When a C atom (bonded to H and 2 C; one of 3 alike) of intact adsorbed pyridine on fluorinated monoclinic HfO2(001) surface with 7.6 bridging F atoms per nm² (surface concentration Γ = 0.95 nm⁻²) is calculated with r2SCAN+rVV10 (remark: one of several forms of this termination; the surface is metastable, as it has a lower form), the C-H bond distance is 1.08 Å, the d_min(C–C) is 1.38 Å, the C-C bond length (max) is 1.39 Å and the height along the surface normal, measured from the adsorbate-free slab's topmost heavy atom is 2.9 Å.